When AlCpI2 adsorbed on Al-terminated NiAl(100) is calculated with optB88-vdW//rev-vdW-DF2 (remark: the same calculation in rev-vdW-DF2 missed its lab check on binding energies; an adsorbate's ring lies on the surface, and has nearly left its metal), the harmonic-oscillator adsorption free energy at 10 Pa, 200 °C is -2.16 eV, the harmonic-oscillator adsorption free energy at 10 Pa, 300 °C is -1.84 eV and the harmonic-oscillator adsorption free energy at 10 Pa, 400 °C is -1.52 eV. We ran RPBE//r2SCAN+rVV10 on the etch step CHF3(g) → CF2 (on 1 C and 1 Si) + F (on 1 Si) + H (on 1 C) (CHF3 breaking its C-F bond) on bare 4H-SiC(11-20) (1.07 nm² cell) (remark: not checked against measurements; other bonds change too) and found that its Ea from the adsorbed state is 0.25 eV, its energy of the TS referenced to the separated reactants is 0.40 eV, its reverse reaction barrier is 2.62 eV and its overall activation energy, taken as the largest climb from any state to a later one is 0.40 eV. We ran ωB97X-D3(BJ) on a reaction intermediate of HfF4 + SnCl4 → HfClF3 + SnCl3F (ligand exchange, gas phase) (on the singlet surface, new bonds made with the old ones still present) and found that its r_Sn–F (bond formed during the reaction) is 2.39 angstrom and its MBO(Sn–F) for the bond formed during the reaction is 0.21. When isolated Co_ad on Pt(111) with a 1/4 ML S adlayer is calculated with transition-state theory on PBEsol with r2SCAN+rVV10's prefactor (remark: not checked against measurements; the added element's arrangement is assumed), the per-path rate constant for hopping in the lowest-barrier direction at 25 °C is 220 s⁻¹, the per-path rate constant for hopping in the lowest-barrier direction at 100 °C is 25000 s⁻¹, the per-path rate constant for hopping in the lowest-barrier direction at 250 °C is 5.4e+06 s⁻¹ and the per-path rate constant for hopping in the lowest-barrier direction at 400 °C is 1.1e+08 s⁻¹. When the complex formed by N at the O position and Si at the Y position in cubic yttrium oxide (charge -2, C1 symmetry, local vibrational mode: the highest of 3, mainly a stretch of Si-N) is calculated with r2SCAN (remark: its lab check passed, but had no case like this), the change in harmonic vibrational frequency on ¹⁵N labelling of the ¹⁴N atom of the defect is -19.9 cm-1 and the isotopic shift Δν in the harmonic approximation (³⁰Si relative to ²⁸Si at the Si atom of the defect) is -8.0 cm-1. When the Si primary knock-on atom (PKA) in Si2N2O (disilicon dinitride oxide) (sinoite-type, a > b > c, 3 N + 1 O coordinated site, 200 atoms, T = 0 K, PKA direction [-0.32 1 -0.84], 36° off the closest bond, passing 1.0 Å from the O atom 3.6 Å ahead) is calculated with r2SCAN molecular dynamics (remark: this method missed its lab check in oxides; the damage lies in a narrow window, as a stronger kick left none; from the kinematics of one head-on collision with a free atom), the minimum incident H ion energy to transfer the threshold displacement energy (any surviving defect) is 441 eV, the minimum incident He ion energy to transfer the threshold displacement energy (any surviving defect) is 135 eV, the minimum incident B ion energy to transfer the threshold displacement energy (any surviving defect) is 73.5 eV, the minimum incident F ion energy to transfer the threshold displacement energy (any surviving defect) is 61.3 eV, the minimum incident Ar ion energy to transfer the threshold displacement energy (any surviving defect) is 60.9 eV and the minimum incident As ion energy to transfer the threshold displacement energy (any surviving defect) is 74.4 eV. We ran HSE06 on r2SCAN geometries on Zn2SnO4 (P4122) doped with 1.5×10^21 cm^-3 Ga on Zn sites (6.25% substitution) (r2SCAN cell dimensions of the dopant-free crystal, periodic neutral dopants on 6-coordinate sites with O ligands, local point group 2, spin-orbit effects excluded) (remark: not checked against measurements; another form is close in energy, and other methods may prefer it) and found that its free-electron-to-donor ratio n/ND is 1. When Ni at the Al position in alpha-alumina (charge -1, spin 1, about C3 symmetry, nucleus: Al with 6 O at 1.81 to 1.99 Å, 3.21 Å from the atom with the most spin, mean of 3 alike) is calculated with PBEsol on HSE06 geometries (remark: the isotropic part lacks core polarization), the isotropic component of the aluminum-27 hyperfine interaction is -0.77 MHz and the ²⁷Al dipolar hyperfine coupling b (A∥ = a_iso + 2b) is 0.49 MHz. We ran RPBE on rescaled rev-vdW-DF2 geometries on interstitial sulfur in the subsurface region of stepped Ir(211) (areal sulfur concentration 1.4 nm⁻², lowest-energy configuration with the atom in the first 2.15 Å below the surface) (remark: the same calculation in rev-vdW-DF2 missed its lab check on pure metals; a host atom moved far off its site) and found that its S incorporation energy referenced to gaseous H2S minus H2 (negative means exothermic) is 1.95 eV and its E − E(S on surface) is 3.99 eV. We ran HSE06 on Mg-doped polar orthorhombic Hf0.25Zr0.75O2 (Pca2₁) with Mg on 6.25% of cation sites and charge-compensating vacancies on 3.12% of O sites (zero stress, single Zr23Hf7Mg2O62 SQS, single domain, axis 1 ∥ long axis, axis 3 ∥ P (fluorite reference)) (remark: not checked against measurements) and found that its d33 is -0.5 pm/V, its d31 is -1.9 pm/V, its d32 is -2.1 pm/V, its d15 is -1.0 pm/V, its d24 is 8.0 pm/V and its substrate-clamped piezoelectric response d33,f along c is -1.67 pm/V. When Ta at the Si position in RhSi (rhodium silicide) (space group Pnma) is calculated with r2SCAN (remark: not checked against measurements), the heat of solution of tantalum (references: bulk Ta and bulk Si) is 2.15 eV. When HfO2 (polar orthorhombic, No. 29) doped with Ca and Ta on 6.25% and 12.5% of the cation sites respectively (fully relaxed, one Hf26Ta4Ca2O64 SQS, uniform shift-across (SA) switching path through Pbcm, O passing through the cation planes) is calculated with LDA (remark: the same calculation in r2SCAN+rVV10 missed its lab check; real films switch at far lower fields), the intrinsic coercive field from the maximum slope of the switching path, forward is 20.1 MV/cm and the intrinsic coercive field from the maximum slope of the switching path, backward is 22.8 MV/cm. We ran optB86b-vdW on an antiparallel bilayer of H-WTe2 on PtS2 in AbC AcA stacking (atomic planes listed from the bottom, A/B/C for anions, layers strained to share one in-plane unit cell) (remark: not checked against measurements; sensitive to the choice of valence shells) and found that its perpendicular distance between facing atomic planes of neighbouring layers is 3.017 angstrom. We ran harmonic transition-state theory on optB88-vdW//rev-vdW-DF2 on NH3* → NH2* + H* on acac-precovered Mo(110) (2.3 acac/nm²) (1.75 nm² cell, acac: acetylacetonate) (remark: the same calculation in rev-vdW-DF2 missed its lab check on clean surfaces' barriers; the layer rearranges into a lower form than its reference; the layer has a lower arrangement that the search missed) and found that its log10(k_rev/s⁻¹) at 300 °C, per site at unit coverages is 0.1. When an O atom (neighbours Ga at 1.83 Å (which has 4 O), In at 2.10 Å (5 O), In at 2.26 Å (5 O)) in amorphous In-Ga oxide (In:Ga = 1:2) (defect-free, quenched sample 4) is calculated with LAK ΔSCF on r2SCAN geometries (remark: not checked against measurements; a learned potential made the glass), the O 1s core-level binding energy shift relative to the O average in the defect-free film is 0.17 eV. When gaseous V(tBu)Cl3 (name: (tert-butyl)trichlorovanadium) is calculated with G0W0@ωB97X-D3(BJ)//ωB97X-D3(BJ) (remark: not checked against measurements), the binding energy of the occupied level numbered 7 from the HOMO, degenerate sets counted once is 12.0 eV, the binding energy of the occupied level numbered 8 from the HOMO, degenerate sets counted once is 12.2 eV, the binding energy of the occupied level numbered 9 from the HOMO, degenerate sets counted once is 12.5 eV, the binding energy of the occupied level numbered 10 from the HOMO, degenerate sets counted once is 12.6 eV, the binding energy of the occupied level numbered 11 from the HOMO, degenerate sets counted once is 12.9 eV and the binding energy of the occupied level numbered 12 from the HOMO, degenerate sets counted once is 13.0 eV. When the aqueous cleavage of the Si-O bond of Si(CH3)(OH)2-OSiH3 (a cluster model of a low-k organosilicate) by F⁻ (2 further explicit waters, etchant at 1 mol/L, associative path) is calculated with r2SCAN-D4/SMD//B3LYP-D4 (remark: this method missed its lab check), the Gibbs energy of activation at 25 °C taken as the largest increase from the reactants or any preceding minimum is 45.4 kJ/mol and the log10 of the Eyring rate constant per bond (s⁻¹) at 25 °C and 1 M etchant is 4.8. When the gas-phase dissociative electron attachment e⁻ + ScCl3(NMe3) → ScCl3⁻ + NMe3 is calculated with B2GP-PLYP-D3(BJ)//ωB97X-D3(BJ) (remark: not checked against measurements), the reaction threshold energy from thermochemistry at 0 K is 0.19 eV. When a single Bi adatom at a type-A step edge (square microfacet) of Au(111) is calculated with transition-state theory on r2SCAN+rVV10 (remark: this method missed its lab check on barriers; the prefactor is assumed, and may be tenfold off; only a scale, as the barrier is under 3 kT), the step-edge exchange rate per path for adatom descent at 25 °C is 1.2e+11 s⁻¹, the step-edge exchange rate per path for adatom descent at 100 °C is 2.1e+11 s⁻¹, the step-edge exchange rate per path for adatom descent at 250 °C is 3.8e+11 s⁻¹ and the step-edge exchange rate per path for adatom descent at 400 °C is 5.3e+11 s⁻¹. We ran PBEsol on the band of the symmetric Rh-O stretch of O bonded to C and three Rh (mixed with the motion of the slab's own bonds; skeletal bend at Rh bonded to O and 9 Rh; one mode per cell) at the reacting site before the step OMe* → O* + CH3* (earlier: OMe is adsorbed alone) on bare Rh(111) (1.0 nm² cell) and found that its mean bond length ⟨r⟩ of the stretching bonds is 2.117 angstrom. We ran transition-state theory on r2SCAN+rVV10 on the ligand transfer F* + SiBr4 → Br* + SiFBr3, which hands Br to a top Sc atom (originally bonded to 5 F) on ScF3(100) (5-fold-coordinated site) (1.62 nm² surface cell) (remark: this method missed its lab check on barriers) and found that its common logarithm of the reaction frequency per free site in s⁻¹ at 250 °C, gas supplied at 1 Torr is 4.0, its common logarithm of the reaction frequency per free site in s⁻¹ at 350 °C, gas supplied at 1 Torr is 3.4, its log10 of the rate coefficient in s⁻¹ for crossing the activation barrier from the adsorbed state, 150 °C is 9.3, its log10 of the rate coefficient in s⁻¹ for crossing the activation barrier from the adsorbed state, 250 °C is 9.8 and its log10 of the rate coefficient in s⁻¹ for crossing the activation barrier from the adsorbed state, 350 °C is 10.1. When the recoil ejection of Ru from the surface of clean Ru(10-10) (Ru given momentum along the outward surface normal, 8 Ru-Ru bonds to the rest of the surface, no atom above it, 0.92 nm² cell, 0 K) is calculated with RPBE on r2SCAN geometries (remark: the same calculation in r2SCAN missed its lab check on differences between elements' cohesive energies), the E_removal (neutral Ru to infinite separation, unrelaxed) is 7.13 eV. We ran ωB97X-D3(BJ) on the gas-phase reaction MoOCl4 + CH3C(O)OH → MoO(CH3C(O)O)Cl3 + HCl and found that its entropy of activation at 298 K with respect to the free reactants (singlet channel, 1 bar standard state) is -163.9 J/(mol K) and its ZPE correction to the singlet barrier height measured from the isolated reactants is -7.9 kJ/mol. We ran LAK on r2SCAN geometries on an In atom (bonded to 5 O and 1 H; to 5 O without the defect; 2.07 Å from the defect) at an O vacancy with one H 2.5 Å away (charge -1; as H on metal; the missing O was bonded to 2 In and 1 Ga; the metals nearest to the vacant site are In at 1.4 Å, Ga at 1.6 Å, In at 2.2 Å, In at 3.2 Å and In at 3.5 Å) in amorphous In-Ga-Zn oxide (In:Ga:Zn = 10:1:1) (remark: such values missed their lab check, which had only other elements; a learned potential made the glass; metals trap two of the electrons, and in HSE06 such forms are almost never as stable as charge +1) and found that its ¹¹⁵In C_Q is -201 MHz. When GaAlAs2 (P-4m2) with a substitutional Si concentration of 3.4×10²⁰/cm³ (3.12% of Al lattice sites) (atomically ordered alloy, neutral dopants on a regular lattice, r2SCAN cell of the dopant-free crystal, SOC off) is calculated with LAK on r2SCAN geometries (remark: not checked against measurements), the Fermi-surface band velocity as a fraction of the undoped band's, corrected for folding by the dopant superlattice is 1, the spectral weight of the unfolded band at the Fermi surface is 92 %, the Si band character at EF is 2.8 % and the projected weight of the undoped band on the atom to be replaced, at the Fermi surface is 0.4 %. When an ordered alloy with Al on 1 of 8 Ga sites in GaN (space group P63mc) (wurtzite structure, neutral Ga7AlN8 cell of symmetry P3m1, in tension along [0001], other stresses relaxed) is calculated with RPBE, the true tensile stress at 13.8% strain is 26.9 GPa and the true tensile stress at 15% strain is 24.3 GPa. When the surface reaction SiH2I2* → SiH2I* + I* over NiSi(111) (Ni/Si termination) at an acac coverage of 1.9 per nm² (1.54 nm² cell, acac: acetylacetonate) is calculated with rev-vdW-DF2 (remark: this method missed its lab check on clean surfaces' barriers; no saddle was found on the path), the top of the proposed energy profile, referenced to the adsorbed reactant is 0.13 eV and the proposed-path E_max relative to infinitely separated product adsorbates is 1.43 eV. When an O atom (bonded to 3 In; 2.53 Å from the defect) at interstitial H (charge -1; as a hydroxyl; nearest metals In at 2.5 Å, In at 2.6 Å, In at 2.6 Å, In at 2.8 Å and In at 2.9 Å) in amorphous In-Zn oxide (In:Zn = 5:1) is calculated with r2SCAN (remark: not checked against measurements; a learned potential made the glass; it may ionize in a larger cell; metals trap two of the electrons, and in HSE06 such forms are almost never as stable as charge +1; without the cell's charged background, about 0.2 eV higher per unit of positive charge; with the core hole its sign may differ), the initial-state O 1s core-level shift (CLS) from the mean O binding energy in the defect-free film is -0.59 eV and the initial-state ΔBE(O 1s) vs. the same atom without the defect is -0.10 eV. When Os at the Ti position in tetragonal strontium titanate (net magnetization 1 μB (q = -1), 0 μB (q = -2)) is calculated with HSE06 (remark: depends on the cell's size; may include a distortion of the host itself; such energies were too low in their lab check), the E_opt (vertical), electron photoionization to the conduction band from charge -2 is 0.87 eV and the vertical emission energy for radiative capture of a hole by the defect in charge state -2 is 2.49 eV. We ran r2SCAN on AlP (space group F-43m) doped with Se to 1.5×10²¹ cm⁻³ (6.25% substitution of P) (non-SOC calculation, ordered array of neutral impurities, host at its undoped r2SCAN lattice constants) (remark: not checked against measurements) and found that its doping-induced shift of the lowest level of the split conduction band edge is -0.269 eV, its spectral weight of the lowest level of the split conduction band edge is 33 %, its ΔEC on doping, 2nd-lowest sublevel of the split edge is 0.030 eV and its spectral weight of the second-lowest level of the split conduction band edge is 67 %. We ran HSE06 on the complex formed by C at the O position and a vacancy on the O sublattice in B1 magnesium oxide (most stable configuration on the diffusion path) (remark: a rival form or path lies close; not checked against measurements) and found that its relaxation volume (charge state -2, electron reservoir at the VBM) is 17.6 Å^3 and its relaxation volume in charge state -2 with the Fermi level at the conduction band minimum is -3.1 Å^3. We ran r2SCAN on r2SCAN+rVV10 geometries on a Si atom (in Cl4Si2; bonded to Cl and Si, and to N of the surface) of the adsorbed product of the step N-Si(SiCl3)Cl2* + H → N-Si(SiCl3)Cl* + HCl (earlier: Si2Cl6 binds at N-H and loses Cl as HCl; SiCl3 = trichlorosilyl) on β-Si3N4(0001) with 6.0 NH2 and 6.0 NH per nm² (coverage 0.67 per nm²) (remark: the product may have lower forms; less sure, as electrons probably drifted into a level that the hole pulls down) and found that its net Bader charge of the core-ionized silicon atom, core-hole charge included is 0.99 e, its site-resolved Si spin moment after core-hole creation is 0.16 Bohr magnetons and its extra electrons in the adsorbate's Bader volumes with the core hole relative to the ground state (overestimate of charge transfer) is 0.61.